DFT results

Sm2Au9Al14 (space group I4/mmm), temperature: melting, phases: both
functional: ab initio molecular dynamics (r²SCAN, at a learned potential's melting point)
remark: with its light atoms made heavier
mean diffusion coefficient of the melt's atoms at the calculated melting point, by ab initio dynamics: 2.9 10⁻⁵ cm²/s